CsPbBrCl2 perovskite (P4/mmm) was studied in DFT (LDA) (remark: doubtful), where its mean electronic relative permittivity equals 4.099 and its long-wavelength refractive index (mean over directions) equals 2.025.
The (110) facet of K-Hg compound KHg2 (Imma) (11.2 Å thick film) was studied in DFT (PBE), where its work function equals 2.76 eV.
The (001) facet of silver tungsten oxide (Ag4WO4) (I4/mmm) (9.7 Å thick film) was studied in DFT (PBE), where its electron affinity equals 3.83 eV.
Within WC, rocksalt rubidium fluoride(001) surface (11.2 Å thick film) is found to have an electron affinity of 0.77 eV.